Simulation summary

Ta<sub>3</sub>In<sub>2</sub>Te<sub>6</sub> (R32, no. 155), keeping the Ta<sub>3</sub>In<sub>2</sub>Se<sub>6</sub> lattice / DFT-PBEsol / average distance from each atom to its closest neighbor: 2.760 Å / mean Te-site bond distance (CN = 3): 2.715 Å
W2Mo2CrC5 (Amm2), -4.5% biaxial strain in the (001) plane, other dimensions held / DFT-r2SCAN / average distance from each atom to its closest neighbor: 2.088 Å / shortest C–X distance (X in the first shell): 2.024 Å / distance from C to its farthest first-shell neighbor: 2.143 Å
Cr<sub>2</sub>AgSe<sub>4</sub> (Fd-3m, no. 227), UUDD spin arrangement / DFT-PBEsol / average distance from each atom to its closest neighbor: 2.498 Å
YGaAl2N4 (C2/m), on the lattice of InGaAl2N4 / DFT-HSE06 / average distance from each atom to its closest neighbor: 2.021 Å / mean Y-site bond distance (CN = 6): 2.261 Å
tetradymite (Bi<sub>2</sub>Te<sub>2</sub>S), sheared by +6.75% between the [1-100] and [0001] axes / HSE06+D3 / average distance from each atom to its closest neighbor: 2.997 Å / shortest Te–X distance (X in the first shell): 3.010 Å / distance from Te to its farthest first-shell neighbor: 3.022 Å
Sc<sub>6</sub>AlGaO<sub>2</sub> (Fmmm, no. 69), uniaxial strain ∥ [010]: -1.5%, transverse dimensions constant / DFT-r2SCAN / average distance from each atom to its closest neighbor: 2.343 Å / shortest Ga–X distance (X in the first shell): 3.035 Å / distance from Ga to its farthest first-shell neighbor: 3.283 Å
HfSn<sub>2</sub>Se<sub>6</sub>, ultrathin sheet, keeping the HfSn<sub>2</sub>S<sub>6</sub> lattice / DFT-r2SCAN / average distance from each atom to its closest neighbor: 2.659 Å / separation of the outermost nuclei along the surface normal: 3.293 Å / mean Se-site bond distance (CN = 3): 2.669 Å
K<sub>2</sub>AuGaF<sub>6</sub> (C2/m, no. 12) / DFT-PBEsol (remark: doubtful) / average distance from each atom to its closest neighbor: 2.058 Å / length of lattice vector b: 9.887 Å
BaSr<sub>2</sub>Ti<sub>3</sub>O<sub>9</sub> (P4/mmm, no. 123), (100)-plane biaxial strain: +3%, cell clamped out of plane / DFT-PBEsol / average distance from each atom to its closest neighbor: 2.149 Å / shortest Ba–X distance (X in the first shell): 2.815 Å / distance from Ba to its farthest first-shell neighbor: 2.903 Å
Sc4SiGeO10 (I-4m2), +4.5% shear strain between [110] and [001] / DFT-HSE06 / average distance from each atom to its closest neighbor: 1.837 Å / shortest Si–X distance (X in the first shell): 1.639 Å / distance from Si to its farthest first-shell neighbor: 1.646 Å
AgBi<sub>2</sub>Sb (P2/m, no. 10), keeping the AgSn<sub>2</sub>Sb lattice / DFT-PBEsol / average distance from each atom to its closest neighbor: 2.926 Å / mean Bi-site bond distance (CN = 6): 2.943 Å
Ca<sub>5</sub>Pt<sub>4</sub> (C2/m, no. 12), (001)-plane biaxial strain: +2.25%, cell clamped out of plane / DFT-r2SCAN / average distance from each atom to its closest neighbor: 2.864 Å / shortest Ca–X distance (X in the first shell): 2.880 Å / distance from Ca to its farthest first-shell neighbor: 3.309 Å
CoNi2Ag3Sn6 (Pm), on the lattice of CoNi2Ag3Al6 / DFT-PBEsol / average distance from each atom to its closest neighbor: 2.537 Å / mean first-shell distance ⟨R⟩ for the Sn site: 2.714 Å
Ti<sub>12</sub>Cu<sub>3</sub>Ni (I4/mmm, no. 139), uniaxial strain ∥ [110]: +2%, transverse dimensions constant / DFT-r2SCAN / average distance from each atom to its closest neighbor: 2.711 Å / shortest Ni–X distance (X in the first shell): 2.646 Å / distance from Ni to its farthest first-shell neighbor: 2.923 Å
Fe2CoNi4 (Imm2), on the lattice of Fe2PtNi4 / DFT-PBEsol / average distance from each atom to its closest neighbor: 2.504 Å / mean Co-site bond distance (CN = 12): 2.521 Å
ZnSnSCl<sub>2</sub> (Cmcm, no. 63), uniaxial strain ∥ [001]: +1.6%, transverse dimensions constant / r²SCAN+rVV10 / average distance from each atom to its closest neighbor: 2.519 Å / shortest Sn–X distance (X in the first shell): 2.627 Å / distance from Sn to its farthest first-shell neighbor: 2.845 Å
LaCu<sub>2</sub>Ga<sub>2</sub> (P4/nmm, no. 129), keeping the LaRh<sub>2</sub>Ga<sub>2</sub> lattice / DFT-r2SCAN / average distance from each atom to its closest neighbor: 2.653 Å / mean first-shell distance ⟨R⟩ for the Cu site: 2.506 Å
BaCu<sub>2</sub>SnGe (I4mm, no. 107), (001)-plane biaxial strain: +2.4%, cell clamped out of plane / DFT-r2SCAN / average distance from each atom to its closest neighbor: 2.758 Å / shortest Ba–X distance (X in the first shell): 3.455 Å / distance from Ba to its farthest first-shell neighbor: 3.948 Å
CdHg<sub>4</sub>STe<sub>4</sub> (Imm2, no. 44), keeping the MgHg<sub>4</sub>STe<sub>4</sub> lattice / DFT-r2SCAN / average distance from each atom to its closest neighbor: 2.752 Å / mean Cd-site bond distance (CN = 4): 2.702 Å
alpha-Ta<sub>3</sub>Ge, (001)-plane biaxial strain: +3%, cell clamped out of plane / DFT-r2SCAN / average distance from each atom to its closest neighbor: 2.665 Å / shortest Ge–X distance (X in the first shell): 2.656 Å / distance from Ge to its farthest first-shell neighbor: 2.982 Å
AlSnTe3 (P-31m), on the lattice of AlGeTe3 / r²SCAN+D3(BJ) / average distance from each atom to its closest neighbor: 2.735 Å / mean Sn-site bond distance (CN = 4): 2.718 Å
Ba6Cr3O14 (P3), on the lattice of Ba6Mo3O14 / DFT-r2SCAN / average distance from each atom to its closest neighbor: 1.990 Å / mean first-shell distance ⟨R⟩ for the Cr site: 1.794 Å
LiAgPb<sub>2</sub>S<sub>3</sub> (Cm, no. 8), keeping the NaLiPb<sub>2</sub>S<sub>3</sub> lattice / DFT-PBEsol / average distance from each atom to its closest neighbor: 2.588 Å / mean Ag-site bond distance (CN = 4): 2.595 Å
HfSn<sub>2</sub>S<sub>2</sub>Se<sub>4</sub> (Cm, no. 8), uniaxial strain ∥ [010]: +2.4%, transverse dimensions constant / HSE06+D3 / average distance from each atom to its closest neighbor: 2.629 Å / shortest Sn–X distance (X in the first shell): 2.596 Å / distance from Sn to its farthest first-shell neighbor: 2.734 Å
ZnMnAsO (P4/nmm), spins up-down-up-down / DFT-PBEsol / average distance from each atom to its closest neighbor: 2.249 Å
Hf<sub>8</sub>GaN<sub>4</sub> (I4/m, no. 87), keeping the Ti<sub>8</sub>GaN<sub>4</sub> lattice / DFT-r2SCAN / average distance from each atom to its closest neighbor: 2.148 Å / mean Hf-site bond distance (CN = 3): 2.123 Å
Zr<sub>5</sub>Mn<sub>3</sub> (P4/mmm, no. 123), keeping the Ta<sub>5</sub>Mn<sub>3</sub> lattice / DFT-r2SCAN / average distance from each atom to its closest neighbor: 2.619 Å / mean first-shell distance ⟨R⟩ for the Zr site: 2.889 Å
Cr<sub>2</sub>FeGaN (P4/mmm, no. 123), (001)-plane biaxial strain: +2.4%, cell clamped out of plane / DFT-PBEsol / average distance from each atom to its closest neighbor: 2.056 Å / shortest N–X distance (X in the first shell): 1.872 Å / distance from N to its farthest first-shell neighbor: 1.927 Å
WFeRu<sub>6</sub> (P4/mmm, no. 123), sheared by +3.38% between the [001] and [110] axes / DFT-PBEsol (remark: not the ground state) / average distance from each atom to its closest neighbor: 2.597 Å / shortest Ru–X distance (X in the first shell): 2.573 Å / distance from Ru to its farthest first-shell neighbor: 2.755 Å
YNi<sub>2</sub>B<sub>2</sub>C (I4/mmm, no. 139), sheared by +3% between the [001] and [100] axes / DFT-r2SCAN / average distance from each atom to its closest neighbor: 1.851 Å / shortest Ni–X distance (X in the first shell): 2.066 Å / distance from Ni to its farthest first-shell neighbor: 2.089 Å
PrCuO<sub>3</sub> (R-3c, no. 167), sheared by +3.38% between the [11-20] and [0001] axes / DFT-PBEsol / average distance from each atom to its closest neighbor: 2.015 Å / shortest Pr–X distance (X in the first shell): 2.222 Å / distance from Pr to its farthest first-shell neighbor: 2.233 Å
TiTe2 (P63mc), on the lattice of ZrTe2 / r²SCAN+D3(BJ) / average distance from each atom to its closest neighbor: 2.816 Å / mean Ti-site bond distance (CN = 6): 2.817 Å